Simulation summary

- Ag-Cd-Ga compound Ag6CdGa in P4/mmm: DFT-r2SCAN bulk modulus B0 97 GPa